DFT results

m-hafnium oxide, vacancy-Zr pair (Vac_{O}–Zr_{Hf}), charge -2, on the O site with 4 Hf at 2.14 to 2.25 Å, atom: O with 2 Hf at 1.99 to 2.08 Å and 1 Zr at 2.14 Å, 2.1 Å from the defect / r²SCAN (remark: the ground state's spin is unsure; the vacancy's electrons may be shared out unevenly) / O Bader charge q (ground state) -1.29 e / defect-induced change in the Bader charge on oxygen 0.00 e
monoclinic ZrO2 (P21/c), F on O's site next to Ti on Zr's site, charge +1, on the O site with 3 Zr at 2.05 to 2.16 Å / r²SCAN / net Bader charge of one oxygen atom located 2.0 Å from the centre of the defect -1.25 e / net Bader charge of one oxygen atom located 2.1 Å from the centre of the defect -1.21 e / net Bader charge of one oxygen atom located 2.2 Å from the centre of the defect -1.30 e / net Bader charge of one oxygen atom located 2.4 Å from the centre of the defect -1.33 e / net Bader charge of one zirconium atom located 2.8 Å from the centre of the defect 2.67 e / net Bader charge of one oxygen atom located 2.9 Å from the centre of the defect -1.29 e
beta-gallium oxide, In-Al pair (In_{Ga}–Al_{Ga}), charge 0, on the Ga site with 6 O at 1.94 to 2.07 Å, atom: O with 1 Ga at 1.83 Å, 1 Al at 1.86 Å and 1 In at 2.10 Å, 1.9 Å from the defect / r²SCAN / O Bader charge q (ground state) -1.39 e / defect-induced change in the Bader charge on oxygen -0.09 e
wurtzite ZnO(10-10) bearing 11.9 F per nm² after fluorination, O atom (bonded to Ru, and to Zn of the surface) of intact adsorbed RuO4, adsorption density 0.75 nm⁻² / r²SCAN on r²SCAN+rVV10 geometries (remark: the surface is metastable, as it has a lower form; less sure, as electrons probably drifted into a level that the hole pulls down) / net Bader charge of the core-ionized oxygen atom, core-hole charge included -0.51 e / Bader electrons gained by the adsorbate upon core-hole creation (overestimates the charge transfer) 0.60
bare (110)-oriented tantalum surface, O atom (in C5O5W; bonded to C, and to 3 Ta of the surface; one of 3 alike) of reacted W(CO)6 (split into C5O5W (on Ta) and CO (on Ta)), adsorption density 0.81 nm⁻² / r²SCAN on r²SCAN+rVV10 geometries (remark: other products may be lower) / ground-state QTAIM charge of O -1.20 e / net Bader charge of the core-ionized oxygen atom, core-hole charge included -0.78 e / Bader electrons gained by the adsorbate upon core-hole creation (overestimates the charge transfer) 0.74 / range (max − min) of O 1s shifts over like atoms in the initial-state approximation 0.11 eV
rutile germanium dioxide (P42/mnm), H-Ga pair (H_{i}–Ga_{Ge}), charge state 0 / r²SCAN / net Bader charge of one oxygen atom located 4.6 Å from the centre of the defect -1.30 e
H-terminated Si(100)-(2×1) (one H per dimer atom), O atom (in C6H14O3V; bonded to V) of the adsorbed product of the step Si-H* + VO(OiPr)3 → Si-VO(OiPr)2* + iPrOH, adsorption density 0.85 nm⁻² / r²SCAN on r²SCAN+rVV10 geometries (remark: the product may have lower forms) / ground-state QTAIM charge of O -0.81 e
a-SiO2 with OH coverage of 4.1 nm⁻², surface O atom (bonded to Si, and to Sb of the adsorbate; 0.3 Å below the adsorbate-free surface's top heavy atom; one of 2 alike) beside the adsorbed product of the step O-H* + O-Sb(OEt)2* → (O)2Sb(OEt)* + EtOH (earlier: Sb(OEt)3 binds at O-H and loses OEt as EtOH), adsorption density 0.69 nm⁻² / r²SCAN on r²SCAN+rVV10 geometries (remark: one small patch, and a learned potential made the glass; the surface is metastable, as it has a lower form; the product may have lower forms; less sure, as electrons probably drifted into a level that the hole pulls down) / net Bader charge of the core-ionized oxygen atom, core-hole charge included -0.84 e
metal-insulator-metal stack (monoclinic HfO2(001), Ti3AlC(001) electrodes), O atom (bonded to 1 Ti at 1.99 Å and 2 Hf at 2.00 to 2.21 Å; 3.2 Å from the defect's centre; 1.9 Å into the monoclinic HfO2(001) from the electrode's outer plane) at C on O's site (1.5 Å outside the electrode's outer plane) in a stack / r²SCAN (remark: one small model of the interface; atoms move off their sites; the stack's own moments are left out) / ground-state QTAIM charge of O -1.35 e / number of electrons gained by the core-ionized atom in bands within ~1 eV of EF 0.00
HfSiO4 (I41/amd), P on Si's site next to a vacancy of Si, charge -3, atom: O with 1 P at 1.54 Å and 2 Hf at 2.19 to 2.40 Å, 1.5 Å from the defect / r²SCAN / O Bader charge q (ground state) -1.49 e / defect-induced change in the Bader charge on oxygen -0.01 e
hydroxylated rutile SnO2(110) slab, 4.7 terminal OH and 4.7 μ-OH per nm², surface O atom (bonded to Sn, and to W of the adsorbate; 0.1 Å above the adsorbate-free surface's top heavy atom) beside the adsorbed product of the step O-H* + WF6 → O-WF5* + HF, adsorption density 0.78 nm⁻² / r²SCAN on r²SCAN+rVV10 geometries (remark: the product may have lower forms) / ground-state QTAIM charge of O -1.05 e / net Bader charge of the core-ionized oxygen atom, core-hole charge included -0.67 e
one oxygen atom introduced into the amorphous Zr41Si11N48 structure, in one cell, at the most stable site, with nearby atoms Si 1.71, Zr 2.24, Zr 2.27, Zr 2.29 Å away / r²SCAN (remark: a most stable site has a host atom moved to another place, and a lower one may have been missed; a learned potential made the glass) / Bader charge on O -1.56 e / approximate partial volume of O 5.2 Å³ / largest displacement of any host atom (here Zr) 1.53 Å